formula & symmetry & case & functional & remark & θD^el [K] \\
\hline
Mn2Ti2CSi2 & I4/mmm & - & r²SCAN & doubtful & 424.9 \\
Hf3Fe & Pnma & - & MACE-MPA-0 (machine-learned potential) & - & 213.2 \\
MnRhTe & F-43m & - & r²SCAN & - & 236.8 \\
Ta2CrOs & P4/mmm & - & PBEsol & - & 357.6 \\
Ac1 Li2 Na1 Sb2 & No. 164 & - & PBEsol & - & 266.6 \\
Ca2 Pb1 Sr1 Te4 & No. 10 & - & r²SCAN & - & 214.9 \\
Mo5 Nb6 Ni1 & No. 71 & - & r²SCAN & - & 398.1 \\
Pt2CuZn & Fm-3m & - & PET-OMAD-S (machine-learned potential) & - & 215.8 \\
ordered Ba0.25Ca0.75O & No. 221 & using the SrCa3O4 cell parameters & r²SCAN & - & 532.3 \\
Fe1 Ga1 Mo1 & No. 107 & - & PBEsol & doubtful & 460.1 \\
Cu2 Ta1 & No. 139 & - & PBEsol & - & 297.2 \\
Cu2 Nb1 & No. 139 & using the MoCu2 cell parameters & r²SCAN & - & 385.0 \\
As3 Ga2 In4 P3 & No. 115 & - & PBEsol & - & 291.0 \\
TiAg & P4/mmm & - & rev-vdW-DF2 & - & 287.2 \\
In4 Pt1 & No. 229 & - & HSEsol & doubtful & 201.6 \\
K3Na2AuO2Te & P-4m2 & - & PBEsol & - & 201.4 \\